Computed values

gas-phase reaction ZnF2 → ZnF + F; optB88-vdW//PBE0-D3(BJ); ΔrH(298 K) 503.8 kJ/mol
gas-phase reaction Sr(OtBu)2 → Sr(OH)(OtBu) + Me2C=CH2; PBE0-D3(BJ) (remark: not checked against measurements); ΔH_rxn at 298 K 69.5 kJ/mol; ΔrS(298 K, 1 bar) 178 J/(mol K)